{"compound": "tetragonal HfMo8", "space_group": "I4/mmm", "method": "GGA-PBEsol", "volume per atom [Å^3/atom]": 15.8}
{"compound": "trigonal WTa2S2Te4", "space_group": "P3m1", "method": "rev-vdW-DF2", "volume per atom [Å^3/atom]": 24.0}
{"compound": "trigonal AgAuNiSn", "space_group": "P3m1", "method": "r²SCAN", "volume per atom [Å^3/atom]": 17.7}
{"compound": "orthorhombic Sr2AuGa", "space_group": "Amm2", "method": "mBEEF", "volume per atom [Å^3/atom]": 31.2}
{"compound": "rhombohedral In2Ga3As2Sb3", "space_group": "R3m", "method": "GGA-PBEsol", "volume per atom [Å^3/atom]": 28.5}
{"compound": "monoclinic ordered Hf2.5Ti1.5W3", "space_group": "Pm", "method": "r²SCAN", "volume per atom [Å^3/atom]": 17.8}
{"compound": "orthorhombic In2B2N3As", "space_group": "Imm2", "method": "r2SCAN+rVV10", "volume per atom [Å^3/atom]": 13.2}
{"compound": "tetragonal Fe2Ni12InGa", "space_group": "I4/mmm", "method": "GGA-PBEsol", "volume per atom [Å^3/atom]": 11.2}